LAK on r²SCAN geometries run on a-InGaZnO4, O atom (bonded to 1 In and 2 Ga; to 2 In and 2 Ga without the defect; 2.40 Å from the defect) at an O vacancy holding two H (charge +2; as one H on metal and a hydroxyl; the missing O was bonded to 1 In and 2 Ga; nearest metals Ga at 1.9 Å, Ga at 2.1 Å, In at 2.3 Å, Zn at 2.9 Å and Zn at 3.1 Å) (remark: such values missed their lab check; a learned potential made the glass; includes a lasting rearrangement of the glass) finished: quadrupole coupling C_Q of ¹⁷O = 4.05 MHz